formula  space group  case  method  E − E_ZB [meV/atom]
ZnSe  P63/mmc  -  r²SCAN  334.9
4H-zinc sulfide  P63mc, #186  started as P63mc  Stillinger-Weber (force field)  0.00